At the r2SCAN+SOC level, In2AlAsSb2 (P3m1, #156) (+1.6% isotropic strain within the (0001) plane) shows a computed band gap of 0.00 eV.